Antisite gallium on the arsenic sublattice (Ga_As) in zinc-blende GaAs (F-43m, #216) (charge -1, spin 1/2, about C3v symmetry, nucleus: Ga with 4 As at 2.46 Å, 6.23 Å from the atom with the most spin, mean of 3 alike) was studied in PBEsol on HSE06 geometries, where its N↑ − N↓ in the atom's Voronoi cell equals 0.018 electrons.
A Ru atom (bonded to 8 C) of intact adsorbed RuCpEt(CO)2 on bare Ru(0001) (coverage 0.99 per nm²) was studied in r²SCAN ΔSCF on r²SCAN+rVV10 geometries (remark: not checked against measurements; at best metastable, as a reacted form is lower; less sure for a transition metal in a compound), where its core-level Ru 3d5/2 binding-energy shift (relative to Ru bonded to 8 C in gaseous RuCpEt(CO)2, after adding the adsorbate-free surface's work function) equals -1.61 eV, its initial-state part of the Ru 3d5/2 shift (relative to Ru bonded to 8 C in gaseous RuCpEt(CO)2, after adding the adsorbate-free surface's work function) equals 1.25 eV and its final-state (screening) part of the Ru 3d5/2 shift (relative to Ru bonded to 8 C in gaseous RuCpEt(CO)2, after adding the adsorbate-free surface's work function) equals -2.86 eV.
Within r²SCAN + SOC, Nb₃B₃C (Cmcm, #63) (crystal structure from r2SCAN, cell edges c, a, b in order of increasing length) is found to have a ballistic conductance per unit area across the (111) plane of 0.504 ×10¹⁵ S/m².
Within HSE06//r²SCAN+rVV10, the removal of one surface atom as SiBr(g) on H-passivated Si(111) (one H per top Si atom) in which 0.9 H/nm² have been swapped for Br (surface area of 1.15 nm² per cell) (remark: not checked against measurements; an upper bound) is found to have an E_removal (easiest site found, any ligands from the surface) of 6.29 eV.
Within r2SCAN meta-GGA, a native oxygen interstitial (Oᵢ) in baddeleyite-type HfO₂ (charge -2, atom: O with 3 Hf at 2.07 to 2.17 Å and 5 O at 2.34 to 2.60 Å, part of the defect) is found to have a ground-state q_Bader(O) of -1.28 e.
Within r²SCAN-D4/SMD//B3LYP-D4, Ga–N bond cleavage in Ga(OH)₂(H₂O)-NHGa(OH)₂(H₂O) (a cluster model of GaN) by HCl in aqueous solution (via initial addition of the incoming ligand to the metal, 1 M etchant as a preformed complex, 3 added explicit waters) (remark: this method missed its lab check; the metal has fewer neighbors than in many solids, so may react far more easily than its film; the metal may hold too few waters; ωB97M-V's barriers on metals are below measured ones; forms with a further bridge, which can be much lower, were left out) is found to have an overall free-energy barrier ΔG‡ (25 °C, largest climb from the reactants or any earlier minimum) of 54.2 kJ/mol and a per-bond log10 TST rate (rate in s⁻¹) for 1 M preassociated etchant at T = 25 °C of 3.3.
Within transition-state theory on ωB97M-V//r²SCAN+rVV10, the reaction O-H* + HfCp2Cl2 → O-Hf(C5H5)2Cl* + HCl (HfCp2Cl2 = dichlorobis(cyclopentadienyl)hafnium) at a full inhibitor layer of (dimethylamino)trimethylsilane (bound by SiMe3(NMe2) + H* → SiC3H9* + C2H7N; 2.8 per nm²) on a-SiO₂ slab with 4.1 surface OH per nm² (A = 1.45 nm², P = 10 Pa) (remark: not checked against measurements; a higher saddle may lie on the way; one patch of a glass that a learned potential made; the slab has a lower form; with estimated vibrations) is found to have a lg(k/s⁻¹) for the reaction starting from the adsorbed state, 250 °C of -17.4.
Within transition-state theory on ωB97M-V//r²SCAN+rVV10, the reaction O-W(NtBu)2(NMe2)* + H2O → O-W(NtBu)2(OH)* + HNMe2 (co-reactant's ligand exchange; following O-H* + W(NtBu)2(NMe2)2 → O-W(NtBu)2(NMe2)* + HNMe2; the grafted W is bonded to one O and one OH of the surface) on amorphous InGaZnO₄ with an areal OH density of 6.9 groups/nm² (A = 1.16 nm² per surface cell) (remark: r2SCAN+rVV10 missed its lab check on barriers; a higher saddle may lie on the way; one patch of a glass that a learned potential made) is found to have a log₁₀ of the rate of crossing the barrier from the gas, per free site, in s⁻¹, at p = 1 Torr and T = 200 °C of -1.6, a log₁₀ of the rate of crossing the barrier from the gas, per free site, in s⁻¹, at p = 1 Torr and T = 300 °C of -1.1, a log₁₀ of the rate of crossing the barrier from the gas, per free site, in s⁻¹, at p = 1 Torr and T = 400 °C of -0.7, a lg(k/s⁻¹), adsorbed state → TS, at 100 °C of -2.9, a lg(k/s⁻¹), adsorbed state → TS, at 200 °C of 0.3 and a lg(k/s⁻¹), adsorbed state → TS, at 300 °C of 2.4.
Within ωB97M-V//PBE0-D3(BJ), the gas-phase reaction GeH2 → GeH + H is found to have a BDE at 298 K of 286.2 kJ/mol, a reaction free energy at 298 K and 1 bar of 256 kJ/mol, a reaction free energy at 500 K and 1 bar of 235 kJ/mol and a reaction free energy at 700 K and 1 bar of 213 kJ/mol.
Within r²SCAN-D4//ωB97X-D3(BJ), the gas-phase dissociative electron attachment e⁻ + Sn(hmds)2 → Sn(hmds)⁻ + hmds (hmds: bis(trimethylsilyl)amido) (remark: not checked against measurements) is found to have a 0 K thermochemical limit for the reaction of 1.91 eV.
Within r²SCAN+rVV10, the reaction MoCp2H2 → C10H11Mo* + H* (by C-H scission; MoCp2H2 = bis(cyclopentadienyl)dihydridomolybdenum) at a full inhibitor layer of acetylacetone (enol) (bound by Hacac → C5H7O2* + ½ H2; 3.3 per nm²) on bare Mo(110) (1.54 nm² cell) (remark: not checked against measurements; a product has no bond to the surface, and might desorb) is found to have a ΔE, separated reactants → adsorbed products of 1.36 eV.
Within HSE06 ΔSCF on r²SCAN geometries, a Ga atom (with a share of the trapped electrons; neighbours O at 1.86, 1.90 and 1.94 Å; nearest metal In at 2.76 Å; 3.07 Å from the defect) at interstitial H (charge -1; as a hydroxyl; nearest metals Zn at 2.7 Å, Ga at 2.7 Å, Zn at 2.7 Å, In at 2.8 Å and In at 3.0 Å) in amorphous In-Ga-Zn-O (In:Ga:Zn = 4:2:3) (remark: not checked against measurements; a learned potential made the glass; metals trap two of the electrons, and in HSE06 such forms are almost never as stable as charge +1; includes a lasting rearrangement of the glass; without the cell's charged background, about 0.2 eV higher per unit of positive charge) is found to have a Ga 2p chemical shift in binding energy, referenced to the average of all Ga sites in the defect-free film of -0.28 eV.
breakdown of AlH₂(CH₃) already adsorbed on Al/Ir-terminated IrAl(110) into AlH₂* and CH₃* was studied in RPBE//rev-vdW-DF2 (remark: this method puts whole depositions too far uphill; a bond is so stretched that an adsorbate may be little more than its pieces), where its reaction energy with each species adsorbed separately equals 0.87 eV.
gaseous SO(OH)2 (name: sulfurous acid) was studied in CCSD(T)//ωB97X-D3(BJ), where its vertical IE equals 11.20 eV and its adiabatic ionization potential equals 10.36 eV.
Within RPBE, the Os₂Al₃-type Ru₂Al₃ 90° (1 0 -3)/(-5 3 6) asymmetric GB (remark: not checked against measurements) is found to have a specific grain boundary energy of 1.42 J m⁻².
The reaction Hf(NMe2)2* + F* + Ga(NMe2)3(g) → Hf(NMe2)3* + GaF(NMe2)2(g) at a top Hf atom (originally bonded to already come out onto the surface, 6.3 Å from its site, and has 6 F) on HfO₂(-111) (monoclinic, fluorinated surface, 18.3 F/nm²) (reconstructed surface, 1.31 nm² cell) was studied in RPBE//r²SCAN+rVV10 (remark: not checked against measurements; the surface has many rebuilt forms, and lower ones may exist; the surface is metastable, as it has a lower form), where its reaction energy of ligand uptake equals 0.30 eV.